First-principles data

r2SCAN run on CoFeMn2Ba2P4 (C222, No. 21) finished: mean atomic volume = 18.0 A^3/atom
PET-OMat-S (machine-learned potential) run on SnSiGe2 (P3m1), +2% biaxial strain in the (0001) plane finished: mean atomic volume = 26.8 A^3/atom